Formula  Symmetry  Case  Method  Largest phase-matched effective d at 1064 nm [pm/V]  Phase-matched d²/n³ at 1064 nm [pm²/V²]  Powder's d at 1064 nm [pm/V]  Largest d for like polarisations at 1064 nm [pm/V]
K₂P₄O₁₁  No. 5  wavelength: 1064  at 1064 nm, r2SCAN carried to HSE06's gap by Miller's rule  0.38  0.047  0.32  0.47